DFT results

| formula | symmetry | case | functional | remark | result |
|---|---|---|---|---|---|
| an isolated pair of neutral Tc and Ir atoms | - | lowest electronic state found, spin-unrestricted | scalar-relativistic MP2 | unlike r2SCAN's | net number of unpaired spins (0.35 Å apart) 2; net number of unpaired spins (1.6 Å apart) 0.00; net number of unpaired spins (2 Å apart) 2 |
| Ge(100)-2×1 saturated with one OH and one H per dimer (OH groups aligned on one side of the row) | - | band of the symmetric N-C stretch of CH3 bonded to N (mixed with the rock of CH3 bonded to N; 3 modes per cell) at the reacting site after the step O-H* + Hf(NMe2)4 → O-Hf(NMe2)3* + HNMe2, 1.3 nm² surface cell | PBEsol | not checked against measurements; the product may have lower forms; rough, from few k-points | infrared intensity (per cell, summed over both in-plane directions) 360 km/mol |
| gaseous SiH3(NHtBu)⁺ | - | doublet, cation of: (tert-butylamino)silane | ωB97X-D3(BJ) | - | Si-H distance (center to ligand) 1.472 Å; Si-N distance 1.831 Å; smallest H-Si-H angle 114 degrees; largest H-Si-H angle 115 degrees; smallest H-Si-N angle 103 degrees; largest H-Si-N angle 105 degrees |
| W | Im-3m, cubic | [001]-oriented step edge on the (110) face, non-reconstructed (750) vicinal slab, 1 ML step height, 13.4 Å terrace width | r2SCAN+rVV10 on rescaled PBEsol geometries | this method missed its lab check | step formation energy per period 1009 meV; step formation energy per length 318.4 meV/Å |
| bare Cu(111) | - | Si atom (in C2H6ClSi; bonded to 2 C and Cl, and to 3 Cu of the surface) of reacted SiMe2Cl2 (split into C2H6ClSi (on Cu) and Cl (on Cu)), coverage 1.14 per nm² | r2SCAN ΔSCF on r2SCAN+rVV10 geometries | its lab check passed, but had no case like this; other products may be lower | core-level Si 2p3/2 binding energy (from the Fermi level, calibrated to one measured line) 100.34 eV |
| (101) surface of α-cristobalite SiO2 with a single-silanol density of 4.9 nm⁻² | - | C atom (in C2H6GaO3; bonded to 2 H, O and Ga) of the adsorbed product of the step O-GaMe2* + O3 → O-GaMe(CH2-OOOH)* (earlier: GaMe3 binds at O-H and loses Me as CH4), surface concentration Γ = 0.61 nm⁻² | r2SCAN on r2SCAN+rVV10 geometries | the product may have lower forms | Bader charge of C (ground state) 0.07 e; Bader charge of C (with the core hole, counting its charge) -0.69 e; adsorbate's gain of Bader electrons with the core hole (which overstates the charge transfer) 0.12 |
| hydroxylated monoclinic ZrO2(-111) facet bearing 4.5 bridging OH groups per square nanometer | - | reaction O-H* + RuCp2 → O-Ru(C5H5)* + CpH (RuCp2 = bis(cyclopentadienyl)ruthenium), surface cell area 1.33 nm² | ωB97M-V//r2SCAN+rVV10 | r2SCAN+rVV10 missed its lab check on barriers | activation barrier (from the adsorbed state) 2.37 eV; transition-state energy (relative to the separated reactants) 1.42 eV |
| amorphous indium zinc oxide with an atomic In:Zn ratio of 1:1 | - | O atom (bonded to 2 In and 1 Zn; 2.98 Å from the defect) at interstitial H (charge +1; as a hydroxyl; nearest metals In at 2.5 Å, In at 2.7 Å, In at 2.7 Å, Zn at 2.8 Å and Zn at 2.9 Å) | HSE06 on r2SCAN geometries | such values missed their lab check; a learned potential made the glass; includes a lasting rearrangement of the glass; the sign means little, as η is near 1 | quadrupole coupling C_Q of ¹⁷O 6.30 MHz |
| bare RuAl(110) | - | O atom (in C4O4W; bonded to C, and to Ru of the surface; O-C 1.19 Å, O-surface Ru 2.29 Å) of reacted W(CO)6 (split into C4O4W (on Al and Ru) and 2 × CO (on Ru)), coverage 1.00 per nm² | RPBE ΔSCF on r2SCAN+rVV10 geometries | its lab check passed, but had no case like this; other products may be lower | core-level O 1s binding energy (from the Fermi level, calibrated to one measured line) 531.63 eV |
| gas-phase dissociative electron attachment e⁻ + GeMe3F → GeMe2F⁻ + CH3 | - | - | ωB97M-V//ωB97X-D3(BJ) | not checked against measurements | thermochemical threshold energy at 0 K 1.70 eV |
| Hf2CoP | P21/m, monoclinic | structure optimized with r2SCAN, axes chosen so that c > a > b | PBEsol | - | product ρλ of resistivity and mean free path (constant mean free path, from the conductivity's mean over directions) 14.7 ×10⁻¹⁶ Ω m² |
| polar orthorhombic HfO2 | Pca21, orthorhombic | N atom occupying an O lattice site, ground-state configuration in each charge state | DD-r2SCAN | not checked against measurements | lowest principal value of the elastic dipole (positive if it expands the crystal) (charge -1, Fermi level at the valence band top) 1.1 eV; middle principal value of the elastic dipole (positive if it expands the crystal) (charge -1, Fermi level at the valence band top) 5.7 eV; highest principal value of the elastic dipole (positive if it expands the crystal) (charge -1, Fermi level at the valence band top) 6.2 eV |